How well do first-principles methods describe AlB2-type LuB2 (P6/mmm)?

### Density
| source | value | notes |
|---|---|---|
| DFT-PBE | 9.75 g/cm³ | calculated |
| DFT-PBEsol | 9.996 g/cm³ | calculated |
| DFT-r2SCAN | 9.79 g/cm³ | calculated |
| lab | 9.656 g/cm³ | X-ray density |
| lab | 9.76 g/cm³ | hexagonal |